Computed values

With RPBE//rev-vdW-DF2, we obtain for an adlayer of atomic Cl on Al-terminated NiAl(100) (1.0 nm² cell) (remark: not checked against measurements) an integral formation energy per adsorbate at 10.0 nm⁻², referred to gaseous Cl2 of -2.09 eV and an integral formation energy per adsorbate at 12.1 nm⁻², referred to gaseous Cl2 of -1.66 eV.

With optB88-vdW//rev-vdW-DF2, we obtain for adsorbed layer of Ni atoms on Al-terminated Ni2Al3(10-11) (in-plane cell area 1.21 nm²) (remark: not checked against measurements) a mean energy of formation per adsorbate from Ni(s) at 20.7 per nm² of -0.04 eV.